Simulation summary

Ca₂CdSe₂F₂ in P4̄m2, No. 115 | DFT-PBEsol | total (electronic + ionic) dielectric constant: 13.5
Sc₂ZrPdCu₂Al₃ in Amm2, No. 38 | AM05 | density of states N(E) averaged over approximately E_F ± 0.2 eV: 0.646 states/eV per atom